First-principles data

optB86b-vdW gives AgCuIn4 in C2/m an average DOS within approximately ±0.2 eV of the Fermi level of 0.369 states/eV per atom.
r²SCAN gives Co<sub>3</sub>Cu<sub>3</sub>Sn<sub>2</sub> in Pm (remark: doubtful: the cell isn't fully relaxed) an average DOS within approximately ±0.2 eV of the Fermi level of 0.564 states/eV per atom, a degree of spin polarisation around E<sub>F</sub> of -38.71 % and a largest atomic spin magnetic moment of 1.470 Bohr magnetons.
HSE03 gives Co<sub>3</sub>Pd<sub>2</sub>Ni<sub>3</sub> in P3m1 an average DOS within approximately ±0.2 eV of the Fermi level of 0.507 states/eV per atom, a degree of spin polarisation around E<sub>F</sub> of -52.90 % and a largest atomic spin magnetic moment of 2.173 Bohr magnetons.
optB88-vdW predicts that V<sub>3</sub>Nb<sub>2</sub>Al in P4/mmm has an average DOS within approximately ±0.2 eV of the Fermi level of 0.988 states/eV per atom.
GGA-PBEsol predicts that cadmium oxide in Fm-3m ([001] axis strained uniaxially by -4.5%) has an average DOS within approximately ±0.2 eV of the Fermi level of 0.133 states/eV per atom, an energy relative to the unstrained structure of 13.11 meV/atom and a uniaxial stress (tension positive) of -7.581 GPa.
MS1 gives Y<sub>2</sub>Zn<sub>2</sub>Co in Immm (at a pressure of 15 GPa) an average DOS within approximately ±0.2 eV of the Fermi level of 0.574 states/eV per atom.
LDA gives A15 Ta3Au in Pm-3n (-1.2% uniaxial strain along [110]) an average DOS within approximately ±0.2 eV of the Fermi level of 1.476 states/eV per atom.
rev-vdW-DF2 gives Mg<sub>2</sub>CdGeS<sub>4</sub> in Cm (+1% (001) biaxial strain) an average DOS within approximately ±0.2 eV of the Fermi level of 0.019 states/eV per atom, an energy relative to the unstrained structure of 1.565 meV/atom and a mean biaxial stress (tension positive) of 1.438 GPa.
LDA gives SrAg<sub>3</sub> in R-3m an average DOS within approximately ±0.2 eV of the Fermi level of 0.364 states/eV per atom and an avg. Fermi velocity v<sub>F</sub> of 8.480 10⁵ m/s.
HSE predicts that Ti<sub>4</sub>MnAu<sub>3</sub> in P4/mmm (using the Ti<sub>4</sub>MnCu<sub>3</sub> cell parameters) has an average DOS within approximately ±0.2 eV of the Fermi level of 0.558 states/eV per atom, a degree of spin polarisation around E<sub>F</sub> of 10.76 % and a largest atomic spin magnetic moment of 0.939 Bohr magnetons.
LDA predicts that PtPdSi<sub>2</sub> in P2<sub>1</sub>/m (-3% (100) biaxial strain) has an average DOS within approximately ±0.2 eV of the Fermi level of 0.253 states/eV per atom.
GFN1-xTB (tight binding) predicts that a two-dimensional structure of Mo2 Re1 S8 W1 (uniaxial strain of -2% parallel to the shortest primitive vector) has an average DOS within approximately ±0.2 eV of the Fermi level of 0.360 states/eV per atom, an energy relative to the unstrained structure of 3.720 meV/atom and a uniaxial stress (tension positive) of -1.710 N/m.
HISS gives Ta<sub>3</sub>Ti<sub>2</sub>W<sub>3</sub> in Immm ([001] axis strained uniaxially by -0.8%) an average DOS within approximately ±0.2 eV of the Fermi level of 0.674 states/eV per atom, an energy relative to the unstrained structure of 0.881 meV/atom and a uniaxial stress (tension positive) of -1.952 GPa.
LDA gives RhSi in C2/m an average DOS within approximately ±0.2 eV of the Fermi level of 0.209 states/eV per atom and an avg. Fermi velocity v<sub>F</sub> of 4.045 10⁵ m/s.
GGA-PBEsol predicts that Ti<sub>4</sub>CoAl<sub>3</sub> in Cm has an average DOS within approximately ±0.2 eV of the Fermi level of 0.952 states/eV per atom.
mBEEF gives hexagonal close-packed niobium an average DOS within approximately ±0.2 eV of the Fermi level of 1.326 states/eV per atom and an avg. Fermi velocity v<sub>F</sub> of 5.146 10⁵ m/s.
r²SCAN predicts that Pd<sub>3</sub>Co in P6<sub>3</sub>/mmc (-0.75% (0001) biaxial strain) has an average DOS within approximately ±0.2 eV of the Fermi level of 1.014 states/eV per atom, a degree of spin polarisation around E<sub>F</sub> of -72.76 % and a largest atomic spin magnetic moment of 2.274 Bohr magnetons. Measurements on unstrained Pd3Co (phase not stated) find an ordered moment of 2 μB (for Co, neutron diffraction).
HSE gives NiAs-type vanadium monosulfide an average DOS within approximately ±0.2 eV of the Fermi level of 0.597 states/eV per atom and an avg. Fermi velocity v<sub>F</sub> of 4.477 10⁵ m/s.
r²SCAN predicts that TiWO<sub>5</sub> in Amm2 (-3% (010) biaxial strain) has an average DOS within approximately ±0.2 eV of the Fermi level of 0.070 states/eV per atom and a mean biaxial stress (tension positive) of -16.31 GPa.
r²SCAN gives Ni5PdIn2 in I4/mmm an average DOS within approximately ±0.2 eV of the Fermi level of 0.699 states/eV per atom, a degree of spin polarisation around E<sub>F</sub> of -66.01 %, an isotropic shear modulus μ (Hill approximation) of 71.89 GPa, a VRH-averaged elastic modulus E of 188.9 GPa, a stiffness matrix element C11 of 286.3 GPa and a stiffness matrix element C12 of 86.68 GPa.
optB88-vdW gives cubic CaCrO<sub>3</sub> (remark: not the ground state) an average DOS within approximately ±0.2 eV of the Fermi level of 0.780 states/eV per atom, a degree of spin polarisation around E<sub>F</sub> of 85.87 % and a largest atomic spin magnetic moment of 1.763 Bohr magnetons. As measured, CaCrO3 (orthorhombic perovskite, Pnma) has an ordered moment of 1.09 μB (for Cr).
MS2 predicts that CaScAl<sub>6</sub> in P4/mmm has an average DOS within approximately ±0.2 eV of the Fermi level of 0.335 states/eV per atom.
HSE gives Cu<sub>7</sub>Pb in I4/mmm (remark: doubtful: it relaxed to a cell whose proportions differ from the given one's by over 8%) an average DOS within approximately ±0.2 eV of the Fermi level of 0.229 states/eV per atom, an isotropic shear modulus μ (Hill approximation) of 17.56 GPa, a VRH-averaged elastic modulus E of 49.87 GPa, a stiffness matrix element C11 of 142.5 GPa, a stiffness matrix element C12 of 67.80 GPa and a stiffness matrix element C13 of 102.9 GPa.
GGA-PBEsol predicts that Sc<sub>4</sub>SnAsTe<sub>2</sub> in P2/m (using the Sc<sub>4</sub>GeAsTe<sub>2</sub> cell parameters) has an average DOS within approximately ±0.2 eV of the Fermi level of 0.365 states/eV per atom, an isotropic shear modulus μ (Hill approximation) of 46.03 GPa, a VRH-averaged elastic modulus E of 117.7 GPa, a ν<sub>H</sub> of 0.278, a v<sub>L</sub> (polycrystal) of 5.054 km/s and a transverse acoustic velocity v<sub>T</sub> in polycrystalline form of 2.801 km/s.